| Compound | System | Functional | Remark | Binding energy of the Co 2p3/2 photoemission line (zero at the Fermi level, calibrated using one measured line) [eV] |
|---|---|---|---|---|
| uncovered (0001) face of cobalt | surface Co atom (bonded to H and 9 Co, and to C of the adsorbate; 0.1 Å above the adsorbate-free surface's top heavy atom) beside intact adsorbed AlMe2Cl, θ = 1.19 nm⁻² | r2SCAN ΔSCF on r2SCAN+rVV10 geometries | its lab check passed, but had no case like this; partly dissociated, with a bond stretched by over 18%; its calibration, in a metal, may not carry over; at best metastable, as a reacted form is lower; about the mean of a spin-split line | 778.34 |